Tl3CdSbO5 (C2/m) | r2SCAN+rVV10 | atomic volume: 18.8 A^3/atom
cubic Cs3TaTe4 (I-43m, no. 217) | DFT-PBE | atomic volume: 50.7 A^3/atom
monoclinic PdIF (Pc, no. 7) | rev-vdW-DF2 | atomic volume: 20.8 A^3/atom
CaFe3Co2 (P6/mmm) | DFT-r2SCAN | atomic volume: 14.8 A^3/atom